Calculated properties

Crystal	Symmetry	System	Method	Result
PdNiIn2Bi	P3m1, no. 156	+2.25% biaxial (10-10) strain at constant perpendicular cell length	GGA-PBEsol	density of states within about 0.2 eV of the Fermi energy 0.518 states/eV per atom; mean in-plane stress (negative in compression) 3.675 GPa
La3Pd2Ge4	C2/m, no. 12	under uniaxial strain of +1% in the [010] direction, other dimensions fixed	MVS	density of states within about 0.2 eV of the Fermi energy 0.471 states/eV per atom
Ti2Pt6B	Fm-3m, no. 225	-	r²SCAN	density of states within about 0.2 eV of the Fermi energy 1.051 states/eV per atom; DOS spin polarization near EF 82.39 %; max. atomic spin moment ms 0.980 μ_B
ordered Hf0.4Zr0.6N	I4/mmm, no. 139	-	vdW-DF	density of states within about 0.2 eV of the Fermi energy 0.321 states/eV per atom